formula; symmetry; theory; remark; result
Hf3CoRu2; P4/mmm, no. 123; r2SCAN; -; "5d-projected local density of states at the Fermi level per eV per hafnium atom 0.39; 3d-projected local density of states at the Fermi level per eV per cobalt atom 0.27; 4d-projected local density of states at the Fermi level per eV per ruthenium atom 0.17"
Pu(HF2)F2; Cmcm; r²SCAN+U; -; "mean net atomic charge of Pu from Bader analysis 2.38 e; mean net atomic charge of H from Bader analysis 0.75 e; mean net atomic charge of F from Bader analysis -0.78 e"
Mg2MnAsO6; P1, no. 1; r²SCAN+U; -; formation enthalpy -2.2 eV per atom
scheelite-type NaNdMo2O8; -; r²SCAN shifted to the HSE06 gap; 4f levels left out; "absorption threshold for vertical transitions at α = 1 μm⁻¹ 4.95 eV; calculated E_onset − E_g 0.10 eV; absorption threshold for vertical transitions at α = 10 μm⁻¹ 5.30 eV; linear absorption coefficient (direct transitions, 589 nm) 0.00 per μm; ideal PCE at 0.5 μm absorber thickness (direct transitions only) 0.0 %"
Zr8Rh3Ag; P4/mmm, no. 123; r2SCAN; -; "mean net atomic charge of Zr from Bader analysis 0.83 e; mean net atomic charge of Rh from Bader analysis -1.68 e; mean net atomic charge of Ag from Bader analysis -1.17 e"
AgPdPtO4; Imma, no. 74; r2SCAN; -; "energy above the hull (EAH) 70 meV/atom; cohesive energy per atom 3.90 eV per atom; crystal density 8.70 g cm⁻³; heat of formation with spin-orbit effects included -0.482 eV per atom"
Li3SrCrN3; R-3; HSE06; -; calculated E_g 1.8 eV
Cu3VTe3S; R3m, no. 160; r2SCAN; -; "mean net atomic charge of Cu from Bader analysis 0.26 e; mean net atomic charge of V from Bader analysis 1.24 e; mean net atomic charge of Te from Bader analysis -0.41 e; mean net atomic charge of S from Bader analysis -0.81 e"